formula, functional, remark, energy relative to the R3m structure [meV/atom]
zinc blende SiC, PW91, doubtful: it includes the strain energy of another functional's geometry, -642.3